Simulation summary

Crystal; Symmetry; Case; Method; Remark; Result
aluminum; -; (10-11)-oriented slab, t ≈ 11 Å, outermost Al atoms replaced with In; optB86b-vdW; -; density of states within about 0.2 eV of the Fermi level 0.504 states/eV per atom
Pd4Au5 intermetallic; I4/mmm; (110) slab, thickness t = 12.0 Å; GGA-PBEsol; -; density of states within about 0.2 eV of the Fermi level 0.752 states/eV per atom
MgZnGa intermetallic; P-6m2; -; HSEsol; -; "density of states within about 0.2 eV of the Fermi level 0.285 states/eV per atom; mean Fermi velocity 12.08 10⁵ m/s"
Sb4Se3Te3; Immm; (010) surface, 6.0 Å film; HSE; doubtful; density of states within about 0.2 eV of the Fermi level 0.591 states/eV per atom
Zr2TiRh3; Immm; -; r²SCAN+SOC; -; density of states within about 0.2 eV of the Fermi level 0.437 states/eV per atom
ScGa intermetallic; Cmcm; (100) slab, thickness t = 4.0 Å; r²SCAN+SOC; -; density of states within about 0.2 eV of the Fermi level 1.466 states/eV per atom
(100) YRhPO surface; P4/nmm; thickness t = 7.8 Å; MS-B86bl; -; density of states within about 0.2 eV of the Fermi level 0.201 states/eV per atom
MgCu3Zn2; -; (10-10) film, about 11 Å thick, with Pt for the outermost Cu; SG4; -; density of states within about 0.2 eV of the Fermi level 0.331 states/eV per atom